compound  system  functional  remark  result
pristine Ge(100) in the p(2×2) asymmetric-dimer structure  one impact of a neutral 15 eV Ar atom, normal incidence, aimed 0.1 Å from the topmost Ge atom, impact parameters 0.10 Å to top-layer Ge and 1.87 Å to Ge lying 1.6 Å below the top, slab temperature 0 K, at maximum force on the projectile  r2SCAN molecular dynamics  the slab is thin for this impact; one trajectory, not a mean  depth of the projectile (below the host's highest atom, negative above it) -1.48 Å
clean (-111) surface of monoclinic HfO2  one impact of a neutral 50 eV Ar atom, incident at 75° from the normal, on a line that passes 0.52 Å from O at the top and 1.84 Å from Hf 0.9 Å below the top, slab at 0 K, depths below the host's highest atom, negative above it  r2SCAN molecular dynamics  one trajectory, not a mean  depth of the projectile (at 0.8 fs) -2.93 Å; depth of the projectile (at 5 fs) -2.76 Å; depth of the projectile (at 9.2 fs) -2.59 Å; depth of the projectile (at 13.4 fs) -2.42 Å; depth of the projectile (at 17.6 fs) -2.25 Å; depth of the projectile (at 21.7 fs) -2.08 Å
Cu(111) without adsorbates  one impact of a neutral 25 eV O atom, incidence ⊥ surface, two top-layer Cu atoms 0.71 and 1.90 Å off the incident axis, slab T = 0 K, depth from the top host atom (+ below, − above)  r2SCAN molecular dynamics  one trajectory, not a mean  depth of the projectile (at 20.6 fs) -0.48 Å; depth of the projectile (at 26 fs) -0.60 Å; depth of the projectile (at 30.9 fs) -0.87 Å; depth of the projectile (at 36 fs) -1.22 Å; depth of the projectile (at 46.4 fs) -2.11 Å; depth of the projectile (at 51.9 fs) -2.52 Å
clean Si(100)-p(2×2) asymmetric-dimer surface after addition of 13.5 F/nm²  one impact of a neutral 25 eV Cl atom, along the normal, aimed 0.1 Å from the highest Si atom, closest distance of the line 1.30 Å to F 0.8 Å above the top and 1.50 Å to F 0.6 Å above the top, with the slab at 0 K, depths taken from the host's highest atom, positive beneath, negative above  r2SCAN molecular dynamics  one trajectory, not a mean  depth of the projectile (at 0.8 fs) -3.79 Å; depth of the projectile (at 6.1 fs) -3.16 Å; depth of the projectile (at 11.5 fs) -2.53 Å; depth of the projectile (at 17 fs) -1.92 Å; depth of the projectile (at 23.2 fs) -1.41 Å; depth of the projectile (at 27.9 fs) -1.29 Å